the second transition state in the aqueous cleavage of the Ge-Si bond of Ge(OH)2-Si on an edge of a ten-atom cage cut from silicon and capped with H, as on a (100) face, with Si elsewhere (a cluster model of SiGe) by HF2⁻ (3 further explicit waters, etchant at 1 mol/L, associative path; at this point: Ge-Si breaks) was studied in B3LYP-D4/C-PCM, where its Ge–Si distance to the leaving group equals 3.748 Å and its modulus of the imaginary frequency ω$_{i}$ equals 40 cm^-1. Li on Ga's site next to P on N's site in wurtzite GaN (space group P63mc) (charge +1, spin 1/2, about C1 symmetry, nucleus: Ga with 4 N at 1.92 to 2.00 Å, 3.03 Å from the atom with the most spin) was studied in hybrid DFT (HSE06) (remark: this charge is never the stable one; the isotropic part lacks core polarization), where its gallium-69 hyperfine parameter along the principal axis of weakest coupling equals 9.80 MHz, its middle principal value of A(⁶⁹Ga) by magnitude equals 10.1 MHz and its ⁶⁹Ga principal hyperfine coupling constant (largest in magnitude) equals 13.7 MHz. [Ti(NH$_{2}$OH)(H$_{2}$O)$_{5}$]3+ in water (octahedral, doublet, ligand bound by 1 O on N, protonated at amine N; ligand, in any protonation state: hydroxylamine) was studied in B3LYP-D4/C-PCM with no outer waters, where its d(O–H) of the most positively charged hydrogen equals 0.972 Å, its zero-point vibrational energy (ZPVE) equals 440.1 kJ mol⁻¹ and its co-ordination number of the titanium centre equals 6. CH adsorbed on Si-terminated NbSi2(10-12) precovered with 2.0 N per nm² (1.53 nm² cell) was studied in rev-vdW-DF2 (remark: the surface itself rearranges; the search may have missed a lower arrangement of the layer), where its shortest interfacial C–Si bond, adsorbate C to surface Si equals 1.82 Å, its shortest interfacial C–Nb bond, adsorbate C to surface Nb equals 2.33 Å and its length of the C–H bond in the adsorbed state equals 1.10 Å. Within DFT (PBEsol), the band of the O-H stretch of OH bonded to two Zn (one mode per cell) at the reacting site before the step O-H* + TiCl4 → O-TiCl3* + HCl on amorphous InGaZnO$_{4}$ with a surface OH density of 6.9 nm⁻² (A$_{cell}$ = 1.2 nm²) (remark: such values missed their lab check in r2SCAN+rVV10; one small patch, and a learned potential made the glass) is found to have an ω$_{harm}$ of 3642 cm^-1. La on Al's site next to a vacancy of O in α-Al2O3 (space group R-3c) (net spin 1 μB at charge -1 and 0 μB at charge -2) was studied in DD-r2SCAN (remark: the spin is unsure; a lower electronic state was found; such barriers missed their lab check, and real ones can be far lower), where its classical barrier for electron capture at charge state -1 (configuration-coordinate diagram) equals 0.01 eV and its electron capture barrier from Marcus theory (initial charge state -1) equals 0.01 eV. An O atom (bonded to 1 In and 2 Ga; 1.82 Å from the defect) at interstitial H (charge -1; as a hydroxyl; nearest metals Zn at 2.6 Å, In at 2.6 Å, Ga at 2.6 Å, Zn at 2.6 Å and Ga at 2.7 Å) in amorphous mixed oxide of indium, gallium and zinc in the atomic proportions 5:1:3 was studied in DFT (r2SCAN) (remark: such values missed their lab check; a learned potential made the glass; it may ionize in a larger cell; metals trap two of the electrons, and in HSE06 such forms are almost never as stable as charge +1; includes a lasting rearrangement of the glass), where its ¹⁷O quadrupole coupling constant (C_Q) equals 4.85 MHz and its quadrupole asymmetry parameter η equals 0.66. Within optB88-vdW on rev-vdW-DF2 geometries, an ordered monolayer of the amine C10H6F17N (R-NH2 → RNH2*, R = 1H,1H,2H,2H-perfluorodecyl) on clean Cu(110) single-crystal surface (2.79 molecules/nm², 1 per cell) (remark: this kind of calculation missed its lab check; such changes were mostly too negative; noisy by about 0.05 eV; a thicker slab binds a little more weakly) is found to have a Φ$_{coated}$ − Φ$_{uncoated}$ of -1.02 eV.